First-principles data

acac(ads) + HCOOH(ads) → Hacac(ads) + HCOO(ads) on Ru(10-15), Hacac: acetylacetone (enol), acac: acetylacetonate by optB88-vdW//rev-vdW-DF2 (remark: the same calculation in rev-vdW-DF2 missed its lab check; the barrier may be too low, as DFT didn't follow the whole path) -> transition-state energy relative to the separately adsorbed reactants 0.31 eV
the reaction HI* + Br* → HBr* + I* on Mo(110) by rev-vdW-DF2 (remark: this method missed its lab check) -> transition-state energy relative to the separately adsorbed reactants 0.19 eV